Simulation summary

monoclinic ZrO2 [P21/c, no. 14], pair made of Ca incorporated on the Zr sublattice and Ta incorporated on the Zr sublattice, charge -1, atom: Ca with 7 O at 2.22 to 2.40 Å, part of the defect
functional: HSE06 ΔSCF on r2SCAN geometries
remark: such values missed their lab check, which had only other elements
Ca 2p core-level binding energy shift relative to substitutional Ca on the Zr site in charge state -2: 0.28 eV

beta-Ga2O3 [C2/m, no. 12], pair made of Ca incorporated on the Ga sublattice and a vacant O site, charge +1, on the Ga site with 4 O at 1.84 to 1.87 Å, the O site with 3 Ga at 1.84 to 1.94 Å and the Ga site with 6 O at 1.94 to 2.07 Å, atom: Ca with 5 O at 2.15 to 2.40 Å, part of the defect
functional: HSE06 ΔSCF on r2SCAN geometries
remark: such values missed their lab check, which had only other elements
Ca 2p core-level binding energy shift relative to substitutional Ca on the Ga site in charge state -1: 1.87 eV

GaN, pair made of Ca incorporated on the Ga sublattice and a vacant N site, charge +2, atom: Ca with 3 N at 2.22 to 2.26 Å, part of the defect
functional: PBEsol ΔSCF on r2SCAN geometries
remark: such values missed their lab check, which had only other elements
Ca 2p core-level binding energy shift relative to substitutional Ca on the Ga site in charge state -1: 2.35 eV